Calculated properties

With RPBE on r2SCAN+rVV10 geometries, we obtain for a short-circuited Mo(110)/Hf<sub>0.5</sub>Zr<sub>0.5</sub>O<sub>2</sub>(001)/Mo(110) capacitor with a polar Pca2_1 film (ordered-alloy slab of 8 cation planes, bcc Mo strained to fit the slab, abrupt single-domain approximation, polarization with respect to cubic fluorite, 1/6 O introduced per terminating cation at the upper interface) (remark: not checked against measurements; such voltages were far off in lab checks, mostly with the wrong sign) a built-in bias V<sub>bi</sub> (TE minus BE electron barrier, D = 0) of -0.09 V.
With TASK on r2SCAN+rVV10 geometries, we obtain for a short-circuited Ru(0001)/Hf<sub>0.5</sub>Zr<sub>0.5</sub>O<sub>2</sub>(111)/Ru(0001) capacitor with a polar Pca2_1 film (6 cation planes thick, ordered alloy, hcp Ru strained to fit the film, abrupt single-domain model, polarization counted from cubic fluorite, with 1 O added for each outermost cation at its top interface) (remark: not checked against measurements; such voltages were far off in lab checks, mostly with the wrong sign) a built-in bias V<sub>bi</sub> (TE minus BE electron barrier, D = 0) of 0.78 V.
With r2SCAN+rVV10, we obtain for a shorted capacitor of polar (Pca21) Hf0.5Zr0.5O2 (001) between W(110) electrodes (8 cation planes thick, ordered alloy, bcc W strained to fit the film, abrupt single-domain model, polarization counted from cubic fluorite, with 1/2 O added and 1/2 H added for each outermost cation at its top interface) (remark: not checked against measurements; such voltages were far off in lab checks, mostly with the wrong sign) a built-in bias V<sub>bi</sub> (TE minus BE electron barrier, D = 0) of -0.06 V.